First-principles data

We ran MACE-MPA-0 (machine-learned potential) on Nb3Zn2In (P4/mmm) (on the lattice of Hf3Zn2In) and found that its lowest zone-center optical phonon frequency (negative if imaginary) is 73.01 cm^-1. When K3NbSe4 (I-43m, No. 217) is calculated with DFT-r2SCAN (remark: without LO-TO splitting), the maximum zone-center phonon frequency (no LO-TO splitting) is 306 cm^-1. We ran DFT-PBEsol on Ir2CoAl3 (P-3m1) and found that its density of states within about 0.2 eV of the Fermi energy is 0.472 states/eV per atom, its Hill shear modulus is 105.2 GPa, its isotropic Young's modulus in the Voigt–Reuss–Hill (VRH) scheme is 273.4 GPa, its elastic stiffness c11 is 386.7 GPa, its elastic stiffness c12 is 156.5 GPa and its elastic stiffness c13 is 136.5 GPa. We ran DFT-PBEsol on SrV2O6 (C2/m, No. 12) and found that its ΔE_f is -2.67 eV per atom.